Simulation summary

Crystal	Space group	Method	Magnetic moment per atom [μB per atom]
RbCePdTe3	P2_1/m, monoclinic	r²SCAN+rVV10	0.00
CeY2I6	C2/m, monoclinic	r²SCAN+rVV10	0.00
Fe3NiP4	Pm, monoclinic	r2SCAN	0.20
YMn4Se8	R-3m, rhombohedral	r2SCAN	1.15
CsLiMnCl4	P2_1/m, monoclinic	r²SCAN+U+rVV10	0.00
Ag4CuCl8	C2/m, monoclinic	r²SCAN+U+rVV10	0.00
YMoF6	R-3, rhombohedral	r²SCAN+U	0.00
ScMoF6	Fm-3m, cubic	r²SCAN+U	0.00